Formula	Symmetry	Case	Theory	Remark	Result
Pt2GeSi	P21	-	PET-MAD-S 1.6 (machine-learned potential)	doubtful	Hill shear modulus 48.23 GPa; Hill-averaged Young's modulus 132.5 GPa; Poisson's ratio from the Hill-averaged bulk and shear moduli 0.374; aggregate compressional wave velocity VP 4.293 km/s; transverse sound velocity vt of the polycrystalline aggregate 1.927 km/s; Debye temperature (elastic) 258.5 K
NaCl-type BrNa (110) surface	-	t_film = 6.4 Å	PBE+D4	-	ionization energy 5.8 eV
HfSiC2	R3m	neutral Si vacancy, 28-atom cell, from the pure elements	GGA-PBEsol	-	defect formation enthalpy ΔHf 7.1 eV
AgCu	P4/nmm, #129	-	r²SCAN	-	average DOS within approximately ±0.2 eV of the Fermi level 0.269 states/eV per atom; mean magnitude of the group velocity on the Fermi surface 11.22 10⁵ m/s
GaInAsSb	R3m	(11-20) surface, 8.8 Å film	GGA-PBE	-	nearest-neighbor distance averaged over all atoms 2.606 angstrom; z_max − z_min of the slab's atomic positions 7.755 angstrom; shortest interatomic distance 2.506 angstrom
ordered Hf0.5ZrTi0.5N	Amm2, #38	-	optB88-vdW	doubtful: it includes the strain energy of another functional's geometry	ΔHf -1.5 eV/atom
ordered Zr0.5Ti0.5Si2	Amm2, #38	-	GGA-PBEsol	-	unit-cell edge length a 3.605 angstrom; cell length b 3.592 angstrom; cell length c 14.02 angstrom
BN	P-6m2, #187	atomically thin sheet, layer count 4	vdW-DF-cx	-	cleavage energy Ecl 0.4 J/m²